First-principles data

| formula | space group | case | method | remark | result |
|---|---|---|---|---|---|
| FePtF6 | R-3 | - | PBEsol+DMFT | - | maximum dynamically screened moment of a d shell in the paramagnetic state 3.831 Bohr magnetons; largest unscreened (instantaneous) d-shell local moment 3.858 Bohr magnetons |
| CoSn | P63/mmc, No. 194 | - | PBEsol+DMFT | - | maximum dynamically screened moment of a d shell in the paramagnetic state 0.262 Bohr magnetons; largest unscreened (instantaneous) d-shell local moment 1.390 Bohr magnetons; quasiparticle mass enhancement factor m*/m_b 1.501 |
| C2FeN2S2 | C2/m, No. 12 | - | PBEsol+DMFT | not the ground state | maximum dynamically screened moment of a d shell in the paramagnetic state 3.761 Bohr magnetons; largest unscreened (instantaneous) d-shell local moment 3.804 Bohr magnetons |
| Rh3W | P63/mmc, No. 194 | - | PBEsol+DMFT | - | maximum dynamically screened moment of a d shell in the paramagnetic state 0.079 Bohr magnetons; largest unscreened (instantaneous) d-shell local moment 1.277 Bohr magnetons; quasiparticle mass enhancement factor m*/m_b 1.145 |
| AlCo2Ga | Fm-3m, No. 225 | - | PBEsol+DMFT | - | maximum dynamically screened moment of a d shell in the paramagnetic state 0.173 Bohr magnetons; largest unscreened (instantaneous) d-shell local moment 1.342 Bohr magnetons; quasiparticle mass enhancement factor m*/m_b 1.438 |
| Cu2GeO4 | C2/c, No. 15 | +1.2% uniaxial strain along [100] | PBEsol+DMFT | - | maximum dynamically screened moment of a d shell in the paramagnetic state 0.861 Bohr magnetons; largest unscreened (instantaneous) d-shell local moment 0.942 Bohr magnetons |
| LaFe2Ga2 | I4/mmm | - | PBEsol+DMFT | - | maximum dynamically screened moment of a d shell in the paramagnetic state 1.990 Bohr magnetons; largest unscreened (instantaneous) d-shell local moment 2.461 Bohr magnetons; quasiparticle mass enhancement factor m*/m_b 4.978 |
| AgTi3 | P63/mmc, No. 194 | - | PBEsol+DMFT | - | maximum dynamically screened moment of a d shell in the paramagnetic state 0.384 Bohr magnetons; largest unscreened (instantaneous) d-shell local moment 1.720 Bohr magnetons; quasiparticle mass enhancement factor m*/m_b 1.364 |
| Sc3CoAl3Ge2 | P-62m | - | PBEsol+DMFT | - | maximum dynamically screened moment of a d shell in the paramagnetic state 0.067 Bohr magnetons; largest unscreened (instantaneous) d-shell local moment 1.374 Bohr magnetons; quasiparticle mass enhancement factor m*/m_b 1.068 |
| NiNbP2 | P63/mmc | - | PBEsol+DMFT | - | maximum dynamically screened moment of a d shell in the paramagnetic state 0.089 Bohr magnetons; largest unscreened (instantaneous) d-shell local moment 1.711 Bohr magnetons; quasiparticle mass enhancement factor m*/m_b 1.114 |
| NbO3Sr | P4/mbm, No. 127 | - | PBEsol+DMFT | - | maximum dynamically screened moment of a d shell in the paramagnetic state 0.182 Bohr magnetons; largest unscreened (instantaneous) d-shell local moment 1.494 Bohr magnetons; quasiparticle mass enhancement factor m*/m_b 1.240 |
| WC-type NNb | - | -3% uniaxial strain along [11-20] | PBEsol+DMFT | - | maximum dynamically screened moment of a d shell in the paramagnetic state 0.047 Bohr magnetons; largest unscreened (instantaneous) d-shell local moment 1.567 Bohr magnetons; quasiparticle mass enhancement factor m*/m_b 1.064 |
| Li3O4Rh | Cmmm, No. 65 | +2% biaxial strain in the (010) plane, other dimensions held | PBEsol+DMFT | - | maximum dynamically screened moment of a d shell in the paramagnetic state 1.176 Bohr magnetons; largest unscreened (instantaneous) d-shell local moment 1.741 Bohr magnetons |
| Ni3PtSi2 | P4mm, No. 99 | - | PBEsol+DMFT | - | maximum dynamically screened moment of a d shell in the paramagnetic state 0.028 Bohr magnetons; largest unscreened (instantaneous) d-shell local moment 0.979 Bohr magnetons; quasiparticle mass enhancement factor m*/m_b 1.150 |
| CNV2 | Amm2, No. 38 | on the lattice of Ta2CN | PBEsol+DMFT | - | maximum dynamically screened moment of a d shell in the paramagnetic state 0.222 Bohr magnetons; largest unscreened (instantaneous) d-shell local moment 1.787 Bohr magnetons; quasiparticle mass enhancement factor m*/m_b 1.304 |
| CrN2 | P-6m2, No. 187 | - | PBEsol+DMFT | - | maximum dynamically screened moment of a d shell in the paramagnetic state 0.000 Bohr magnetons; largest unscreened (instantaneous) d-shell local moment 1.815 Bohr magnetons |